DFT results

According to LDA, the HfZrCN (100) surface (I-4m2) (11.5 Å film) has a work function of 2.96 eV.

At the r2SCAN level, the Ca3Pd2Ga3Ge (10-10) surface (P-62m) (6.3 Å film) shows a work function of 2.72 eV.

According to r2SCAN+rVV10, a 2D sheet of SbSe2 (P-3m1) (3 layers) has a work function of 5.45 eV.

At the HSE06 level, the Hf2TiNi2 (001) surface (Immm) (12.6 Å film) shows a work function of 3.21 eV.

According to BEEF-vdW, a slab cut parallel to the (010) plane of Sc3As2S (about 8 Å thick, with Al for the outermost Sc) has a work function of 4.84 eV.

At the optB86b-vdW level, the TiSe2 (001) surface (Fd-3m) (12.6 Å film) shows a work function of 5.63 eV.

At the PBEsol level, the (11-20) surface of TiNb2Ru3 (P-3m1) (4.4 Å film) shows a work function of 4.42 eV.

According to HSE06, the TiNbWAl (110) surface (F-43m) (6.7 Å film) has a work function of 4.58 eV.

At the rev-vdW-DF2 level, the AuSn3Sb (010) surface (P21/c) (8.9 Å film) shows a work function of 4.24 eV.

According to LDA, the (110) surface of Ba2IrAuGe (P4/nmm) (8.7 Å film) has a work function of 2.18 eV.

According to PBEsol, the CaAuBi2 (100) surface (I4/mmm) (11.7 Å film) has a work function of 3.92 eV.

At the r2SCAN level, the MgPd2As (001) surface (Cmcm) (14.4 Å film) shows a work function of 4.04 eV.

At the r2SCAN level, the Nb3Ru4Al (110) surface (P4/mmm) (6.5 Å film) shows a work function of 4.54 eV.

At the r2SCAN+D3(BJ)+SOC level, the Ca4Ag2ZnGa (11-20) surface (R-3m) (12.8 Å film) shows a work function of 3.08 eV.

At the PBEsol level, the Mg2Ir2Al (010) surface (Immm) (8.3 Å film) shows a work function of 4.05 eV.

At the HSE06 level, the La2Cu6P3 (10-10) surface (P-62m) (12.4 Å film) shows a work function of 2.69 eV.